Simulation summary

## Ge, vanadium interstitial, at the measured lattice, charge +1, spin 2, about Td symmetry, nucleus: V with 10 Ge at 2.57 to 2.87 Å, part of the defect and with the most spin
DD-PBE0 on HSE06 geometries results
remark: transition-metal guests' couplings missed their lab check; a mean over unlike nuclei or directions; the orbital term is left out, and may be large
isotropic part of the ⁵¹V A tensor: -56.0 MHz
axial anisotropy (A_∥ − A_iso)/2 of the ⁵¹V hyperfine tensor: 0.00 MHz

## AlN, vanadium on the Al site, charge -1, spin 3/2, about C1 symmetry, nucleus: V with 4 N at 2.06 to 2.11 Å, part of the defect and with the most spin
DD-PBE0 on HSE06 geometries results
remark: transition-metal guests' couplings missed their lab check; the orbital term is left out, and may be large
isotropic part of the ⁵¹V A tensor: -88.3 MHz
axial anisotropy (A_∥ − A_iso)/2 of the ⁵¹V hyperfine tensor: 10.3 MHz

## 4H-SiC, Si-on-C antisite neighboring vanadium on the Si site, 4H polytype, charge 0, spin 1/2, on the quasi-cubic site of C and the quasi-cubic site of Si, about C1 symmetry, nucleus: V with 4 C at 1.90 to 2.40 Å and 2 Si at 2.28 to 2.61 Å, part of the defect and with the most spin
PBEsol on HSE06 geometries results
remark: transition-metal guests' couplings missed their lab check; the orbital term is left out, and may be large
isotropic part of the ⁵¹V A tensor: -51.0 MHz
axial anisotropy (A_∥ − A_iso)/2 of the ⁵¹V hyperfine tensor: -68.2 MHz